| Formula | Symmetry | Method | Result |
|---|---|---|---|
| U6Si5 | C2/m | DFT-r2SCAN | maximum magnetic moment on an individual atom 0.68 μ_B; saturation magnetization 0.00 T; absolute value of the spin polarization at EF 0.0 %; energetic preference for ferromagnetism over the lowest-lying alternative ordering -8.5 meV per magnetic atom |
| monoclinic NaLaFeNbO6 | P2_1 | r²SCAN+U | maximum magnetic moment on an individual atom 3.99 μ_B; saturation magnetization 0.00 T; energetic preference for ferromagnetism over the lowest-lying alternative ordering -16 meV per magnetic atom |